Within WC, Mg4CuPdGe2 (P-6m2) (+1% uniaxial strain along [1-100]) is found to have a calculated band gap of 0.0 eV.

Within PBEsol, In₂Y₆N (#225) is found to have a calculated band gap of 0.0 eV.

Cd₄GeSTe₄ (#107) was studied in HSE06, where its calculated band gap equals 0.0 eV.

Within r2SCAN+D3(BJ)-ATM, V₂RbS₂O (#123) (lattice parameters set to CsV₂S₂O values) is found to have a calculated band gap of 0.0 eV.

Within MN15, LuGa2Al4P7 (Imm2) (at 2 GPa) is found to have a calculated band gap of 3.1 eV.

Within evGW0@r2SCAN, GaAlCu₂SSe₃ (#1) is found to have a calculated band gap of 1.6 eV.

Bi2O2S (Pnnm) (at 4.5 GPa) was studied in RS-DDH, where its calculated band gap equals 1.3 eV.

AsN₉ (#148) was studied in r2SCAN+rVV10, where its calculated band gap equals 3.7 eV.